DFT results

r2SCAN+rVV10 gives La3PI3 (I4_132, cubic) a reflectivity for light of wavelength 450 nm of 17 %, a reflectivity for light of wavelength 550 nm of 14 %, a reflectivity for light of wavelength 633 nm of 16 % and a reflectivity for light of wavelength 650 nm of 18 %.